Task: estimate the HSE06 on r2SCAN+rVV10 geometries result for the AbbA BccB-stacked GaSe-type Ga2SSe bilayer, upper layer S-Ga-Ga-Se and lower layer Se-Ga-Ga-S from the bottom (stacking listed bottom to top, anions in uppercase) (remark: not checked against measurements).
Answer: ⟨φ⟩_top − ⟨φ⟩_bottom (layer averages of the electrostatic potential at the atoms) -0.1 mV

Task: estimate the HSE06 on r2SCAN+rVV10 geometries result for a 180°-rotated PbCl2 homobilayer of CdI2 type in the AbC AcB stacking (stacking listed bottom to top, anions in uppercase) (remark: not checked against measurements).
Answer: ⟨φ⟩_top − ⟨φ⟩_bottom (layer averages of the electrostatic potential at the atoms) -98.4 mV